First-principles data

compound & system & method & remark & C_Q(⁷¹Ga) [MHz] \\
\hline
amorphous ternary oxide containing indium and gallium in a mole ratio of 1 to 5 & Ga atom (bonded to 5 O at 1.88 to 2.05 Å), defect-free, quenched sample 8 & LAK on r²SCAN geometries & such values missed their lab check; a learned potential made the glass; the sign means little, as η is near 1 & 7.6 \\